First-principles data

According to r2SCAN+rVV10, the band of the O-H stretch of OH bonded to Hf and Si (one mode per cell) at the reacting site before the step Hf-O-H* + AlMe3 → Hf-O-AlMe2* + CH4 (earlier: HfCl4 binds at O-H and loses Cl as HCl, then H2O replaces the grafted group's Cl with OH, releasing HCl (three times)) on α-cristobalite SiO2(101) with 4.9 single silanols per nm² (1.6 nm² cell) (remark: not checked against measurements) has an infrared intensity (per cell, field normal to the surface) of 15 km/mol.

According to r2SCAN+rVV10, the band of the Si-N stretch of NH2 bonded to Si (mixed with the motion of the slab's own bonds; one mode per cell) at the reacting site after the step N-HfCl2(NH2)* + NH3 → N-HfCl(NH2)2* + HCl (earlier: HfCl4 binds at N-H and loses Cl as HCl, then NH3 replaces the grafted group's Cl with NH2, releasing HCl) on (0001)-oriented β-Si3N4 with 6.0 NH2 and 6.0 NH surface species per nm² (1.5 nm² cell) (remark: not checked against measurements; the product may have lower forms; less sure, as it couples to atoms that were held) has an infrared intensity (per cell, field normal to the surface) of 6.9 km/mol.

At the rev-vdW-DF2 level, the band of the antisymmetric Ge-Cl stretch of Cl bonded to Ge (2 modes per cell) at the reacting site after the step GeCl4(g) → GeCl3* + Cl* (at two bonded surface atoms (bare Si and bare Si)) on otherwise H-covered Si(110) (1.3 nm² cell) (remark: not checked against measurements; the product may have lower forms) shows an infrared intensity (per cell, field normal to the surface) of 1.8 km/mol.

At the PBEsol level, the band of the Al-O stretch of O bonded to Al, Ga and Zn (mixed with the Ga-O stretch of O bonded to Al, Ga and Zn; skeletal bend at Zn bonded to five O; one mode per cell) at the reacting site before the step AlMe2* → AlMe* + Me* (earlier: AlMe3 monomer dissociates at its bond to Me) on adsorbate-free amorphous InGaZnO4 (1.2 nm² cell) (remark: not checked against measurements; one small patch, and a learned potential made the glass) shows an infrared intensity (per cell, field normal to the surface) of 33 km/mol.

According to rev-vdW-DF2, the band of the rock of CH3 bonded to three Ru (6 modes per cell) at the reacting site after the step AlMe2* → AlMe* + Me* (earlier: AlMe3 monomer dissociates at its bond to Me) on clean Ru(0001) surface (1.0 nm² cell) (remark: not checked against measurements; one Me had left the Al atom beforehand, which the equation doesn't show; the product may have lower forms) has an infrared intensity (per cell, field normal to the surface) of 0.0 km/mol.